First-principles data

## clean Rh(111), surface Rh atom (bonded to 9 Rh, and to N of the adsorbate; 0.1 Å above the adsorbate-free surface's top heavy atom; one of 4 alike) beside the adsorbed product of the step N2H4 → NH2* + NH2* (N2H4 dissociates at its N-N bond), coverage 1.01 per nm²
RPBE ΔSCF on r²SCAN+rVV10 geometries results
remark: the product may have lower forms
Fermi-referenced Rh 3d5/2 XPS binding energy calibrated to a single measured peak: 307.13 eV
ΔE_B(Rh 3d5/2) relative to the substrate line: -0.09 eV